{"compound": "W (110), bare", "system": "reaction Mo(NtBu)2(NMe2)2 → Mo(NtBu)(NMe2)2* + NtBu* (Mo(NtBu)2(NMe2)2 = bis(tert-butylimido)bis(dimethylamido)molybdenum) at a full inhibitor layer of aniline (bound by aniline → C6H6N* + ½ H2; 2.7 per nm²), cell footprint 1.48 nm², gas pressure set to 10 Pa", "method": "transition-state theory on r²SCAN+rVV10", "remark": "not checked against measurements; from a constrained structure, not a true saddle; with estimated vibrations", "log10 of the prefactor of the reaction from the adsorbed state in s⁻¹ (250 °C)": 9.2, "log10 of the rate constant of the reaction from the adsorbed state in s⁻¹ (250 °C)": -39.0}
{"compound": "Cu (111), bare", "system": "reaction Ru(EtCp)2 → Ru(EtCp)* + EtCp* (Ru(EtCp)2 = bis(ethylcyclopentadienyl)ruthenium) at a full inhibitor layer of 1,2,4-triazole (bound by triazole → C2H2N3* + ½ H2; 5.4 per nm²), less one molecule per cell,, cell footprint 1.48 nm², gas pressure set to 10 Pa", "method": "transition-state theory on r²SCAN+rVV10", "remark": "not checked against measurements; a lower path may exist; from a constrained structure, not a true saddle; the inhibitors move aside, over an unknown barrier; with estimated vibrations", "log10 of the prefactor of the reaction from the adsorbed state in s⁻¹ (250 °C)": 13.9, "log10 of the rate constant of the reaction from the adsorbed state in s⁻¹ (250 °C)": -6.4}
{"compound": "Ru (0001), bare", "system": "reaction HfCp2Me2 → C12H15Hf* + H* (by C-H scission; HfCp2Me2 = bis(cyclopentadienyl)dimethylhafnium) at a full inhibitor layer of acetylacetone (enol) (bound by Hacac → C5H7O2* + ½ H2; 2.5 per nm²), cell footprint 1.57 nm², gas pressure set to 10 Pa", "method": "transition-state theory on r²SCAN+rVV10", "remark": "not checked against measurements; the inhibitors move aside, over an unknown barrier; with estimated vibrations", "log10 of the prefactor of the reaction from the adsorbed state in s⁻¹ (250 °C)": 10.6, "log10 of the rate constant of the reaction from the adsorbed state in s⁻¹ (250 °C)": -2.3}